DFT results

Compound	Symmetry	Case	Theory	Work function Φ [eV]
MnTa2Se4	C2/m	(001) surface, ending in Se over Mn and Ta	r2SCAN	4.20
Ti3AlO	Cmcm	(001) surface, ending in TiAl over Ti	r2SCAN	4.08
Sc5Cu5O13 (211)	P1	O-terminated, with 2 O beneath	r2SCAN	5.10
GaNbHfC (10-11)	P-3m1	terminated by a half layer of C, with Ga beneath	r2SCAN	4.23